PBEsol predicts that a SrLaI₄(001) slab (space group #15) (6.2 Å thick film) has an ionization energy of 3.0 eV. PBE0@PBE gives a thin (110)-oriented layer of ZnSe (roughly 8 Å in thickness, outermost Se sites occupied by Te) an ionization energy of 6.0 eV. HSE06 gives the (100) surface of Pb2SSe (space group P4/nmm) (6.4 Å film) an ionization energy of 4.7 eV. r²SCAN gives a sheet of Ga6Se5S (remark: doubtful) an ionization energy of 6.1 eV. WC predicts that the (110) surface of SnS2 (space group I-42d) (11.7 Å film) has an ionization energy of 6.3 eV. Measurements on SnS2 (P-3m1) find an ionisation energy of 6.44 eV (single crystal, 300 K, slight surface contamination, possible band bending, XPS). LDA predicts that an atomically thin sheet of MoS₂ (biaxial strain ε_∥ = +1.2%) has an ionization energy of 6.1 eV. PBE+D3(BJ) gives an atomically thin sheet of CdCl₂ (space group #115) (number of layers: 1) an ionization energy of 7.9 eV. PBEsol+D3(BJ) gives a rocksalt CaTe(001) slab (18.9 Å thick film) an ionization energy of 4.6 eV. PBEsol gives a SnPb₂Se₂Te(100) slab (space group #71) (4.3 Å thick film) an ionization energy of 4.1 eV. SCAN gives an Al₃NPAs(11-20) slab (space group #156) (7.3 Å thick film) an ionization energy of 5.5 eV. optB88-vdW gives a CdZn₄Se₃Te₂(11-20) slab (space group #160) (4.2 Å thick film) an ionization energy of 5.7 eV. r²SCAN predicts that a sheet of AlIn4GaTe3Se3 (remark: doubtful) has an ionization energy of 5.7 eV. PBE+D3(BJ) predicts that the (110) surface of 3C-SiC (space group F-43m) (4.6 Å film, hydrogen-capped) has an ionization energy of 5.2 eV. LDA gives an atomically thin sheet of α-Sb₂Te₃ (number of layers: 1) an ionization energy of 5.2 eV. RPBE+D3 predicts that a Zn₃SeTe₂(11-20) slab (space group #156) (8.5 Å thick film) has an ionization energy of 5.3 eV. PBE predicts that a Ga₄AlAs₅(100) slab (space group #82) (9.1 Å thick film) has an ionization energy of 4.5 eV. r²SCAN gives a Sn₃Ge₃SeS₂Te₃(010) slab (space group #8) (18.6 Å thick film) an ionization energy of 4.8 eV. PBE predicts that a LiNbO3-type MgSiO₃(11-20) slab (7.3 Å thick film) has an ionization energy of 6.7 eV. PBE+D3(BJ) predicts that a sheet of monoclinic As2Se3 (space group P21/c) (2 layers) has an ionization energy of 5.1 eV. PBE predicts that the (11-20) surface of Cs2PtC2 (space group P-3m1) (5.8 Å film) has an ionization energy of 1.2 eV. rev-vdW-DF2 predicts that a sheet of r-BN (space group R3m) (4 layers) (remark: doubtful) has an ionization energy of 5.6 eV. rev-vdW-DF2 predicts that a sheet of MoSeTe (space group P-3m1) (2 layers) has an ionization energy of 4.4 eV. r2SCAN+D3(BJ) gives an atomically thin sheet of Sn₃S₂Se₄ (space group #8) (2L) (remark: doubtful) an ionization energy of 6.2 eV. PBEsol gives a wurtzite CdTe(11-20) slab (9.2 Å thick film) an ionization energy of 5.4 eV. In the lab, CdTe (F-43m) shows an ionisation energy of 5.7 eV.